[DD-PBE0 + transition-state theory with r2SCAN prefactors] H interstitial in amorphous InGaZnO4, 168-atom sample no. 1 (remark: a learned potential made the glass; the activation energy is too high, to judge by measurements; the highest saddle's energy is only estimated): activation energy of the defect's diffusivity (charge +1, 100 to 400 °C) = 1.41 eV, log10 of the diffusivity's Arrhenius prefactor in cm²/s (charge +1, 100 to 400 °C) = 0.1
[HSE06 (relaxed in HSE06) + transition-state theory with r2SCAN prefactors] vacant O site in amorphous In–Ga–Zn oxide (In:Ga:Zn = 3:2:1), 174-atom sample no. 3 (remark: a learned potential made the glass; not checked against measurements; corrected for the glass's own relaxation): activation energy of the defect's diffusivity (charge +2, 100 to 400 °C) = 1.13 eV, log10 of the diffusivity's Arrhenius prefactor in cm²/s (charge +2, 100 to 400 °C) = -2.2
[HSE06 + transition-state theory with r2SCAN prefactors] oxygen vacancy in amorphous In–Ga–O (In:Ga = 1:2), 180-atom sample no. 1 (remark: a learned potential made the glass; not checked against measurements; a lower path may be missing): activation energy of the defect's diffusivity (charge +2, 100 to 400 °C) = 1.33 eV, log10 of the diffusivity's Arrhenius prefactor in cm²/s (charge +2, 100 to 400 °C) = -0.1